Calculated properties

Compound; Case; Functional; Remark; Result
amorphous indium gallium oxide with an atomic In:Ga ratio of 1:2; O atom (neighbours In at 2.12 Å (which has 5 O), In at 2.12 Å (6 O), Ga at 2.13 Å (5 O), In at 2.20 Å (6 O)), quenched structure 5, no defects, broadening of 1 eV, energy axis shifted so the ZnO peak matches experiment; LAK with a full core hole on r2SCAN geometries; "not checked against measurements; a learned potential made the glass"; "absolute height of the 1st of 4 peaks in the oxygen K-edge absorption spectrum 0.84 Mb; X-ray absorption cross-section σ at the 2nd of 4 O K-edge peaks 0.71 Mb; maximum cross-section of the 3rd of 4 peaks in the O K-edge absorption spectrum 0.69 Mb; peak absorption cross section σ_peak at the oxygen K edge (4th peak out of 4) 0.81 Mb"
amorphous gallium zinc oxide with an atomic Ga:Zn ratio of 1:2; O atom (neighbours Ga at 1.86 Å (which has 4 O), Ga at 1.94 Å (5 O), Zn at 2.10 Å (4 O)), quenched structure 6, no defects, broadening of 1 eV, energy axis shifted so the ZnO peak matches experiment; LAK with a full core hole on r2SCAN geometries; "not checked against measurements; a learned potential made the glass"; "absolute height of the 1st of 2 peaks in the oxygen K-edge absorption spectrum 1.17 Mb; X-ray absorption cross-section σ at the 2nd of 2 O K-edge peaks 0.43 Mb"
a-InGaZnO4 model prepared by cooling at 3 K/ps; "O atom (neighbours Ga at 1.83 Å (which has 4 O), Zn at 1.98 Å (5 O), Zn at 2.02 Å (4 O), In at 2.24 Å (6 O); 2.24 Å from the defect) at an O vacancy (charge +2; the missing O was bonded to 2 Ga and 2 Zn; nearest metals Ga at 2.1 Å, Zn at 2.2 Å, Zn at 2.3 Å, Ga at 2.4 Å and In at 3.4 Å), broadening width 1 eV, energies corrected to reproduce the experimental peak in ZnO"; r2SCAN with a full core hole; "not checked against measurements; a learned potential made the glass"; "absolute height of the 1st of 4 peaks in the oxygen K-edge absorption spectrum 1.01 Mb; X-ray absorption cross-section σ at the 2nd of 4 O K-edge peaks 0.69 Mb; maximum cross-section of the 3rd of 4 peaks in the O K-edge absorption spectrum 0.60 Mb; peak absorption cross section σ_peak at the oxygen K edge (4th peak out of 4) 0.79 Mb"
amorphous InGaZnO_x (In/Ga/Zn molar ratio 1/2/1); "O atom (neighbours Ga at 1.91 Å (which has 3 O), In at 2.09 Å (6 O), In at 2.10 Å (6 O); 3.18 Å from the defect) at an O vacancy (charge 0; the missing O was bonded to 1 In and 2 Ga; nearest metals Ga at 1.5 Å, Ga at 1.8 Å, In at 2.9 Å, In at 2.9 Å and Zn at 3.2 Å), broadening width 1 eV, energies corrected to reproduce the experimental peak in ZnO"; LAK with a full core hole on r2SCAN geometries; "not checked against measurements; a learned potential made the glass"; "absolute height of the 1st of 2 peaks in the oxygen K-edge absorption spectrum 0.83 Mb; X-ray absorption cross-section σ at the 2nd of 2 O K-edge peaks 0.75 Mb"